Calculated properties

| Compound | Symmetry | Theory | Result |
|---|---|---|---|
| cubic TiCrRuAl intermetallic | F-43m, cubic | r2SCAN | shortest Cr–Al bond length 2.64 Å; shortest Ti–Cr bond length 2.64 Å; shortest Ti–Ru bond length 2.64 Å |
| monoclinic F6 Mn3 S2 Si1 | C2, monoclinic | r2SCAN+U | volume 14 Å³ per atom |